First-principles data

formula; symmetry; system; method; remark; ΔEf [eV atom⁻¹]; experiment
ordered Hf0.5Ti0.5NCl; Pmm2; -; DFT-LDA; doubtful: it includes the strain energy of another functional's geometry; -1.99; -
ordered W0.5Mo0.5Si2; Cmme; -; WC; doubtful: it includes the strain energy of another functional's geometry; -0.48; -
orthorhombic CrVO4; Cmcm; -; r2SCAN meta-GGA; doubtful: it includes the strain energy of another functional's geometry; -2.50; -
ordered Cd0.5Hg0.5S0.5Se0.5; R3m; -; PET-OMat-S (machine-learned potential); -; -0.38; -
YNbPd; I4mm; -; PET-OMat-S (machine-learned potential); -; -0.20; -
iridium cobalt silicide (IrCoSi2); P21; -; SevenNet-0 (machine-learned potential); -; -0.60; -
ordered TaAs0.5P0.5; Imm2; -; DFT (PBEsol); doubtful: it includes the strain energy of another functional's geometry; -0.79; -
ordered Ca2Si0.5Ge0.5; P4/mmm; -; SevenNet-0+D3(BJ) (machine-learned potential); -; -0.55; -
indium aluminum oxide (InAlO3); R3m; -; PBE+D3; doubtful: it includes the strain energy of another functional's geometry; -2.28; -
SiGe5C4; Cm; -; PET-OMAD-S (machine-learned potential); -; 0.74; -
β-Ga2O3; C2/m; -; DFT (PBE); -; -1.82; formation enthalpy -1080 kJ/mol (298 K)
HfSSe; P-3m1; sheet, 1 layer; SevenNet-l3i5+D3(BJ) (machine-learned potential); -; -1.42; -